tetragonal Be2SiO4 (space group I-42d) | DFT-r2SCAN | calculated density: 3.22 g/cm³ | formation energy with respect to competing phases: 75 meV per atom | cohesive energy: 6.31 eV per atom [measured: Be2SiO4 (phenakite, R-3): density 2.98 g/cm³ (measured specific gravity)]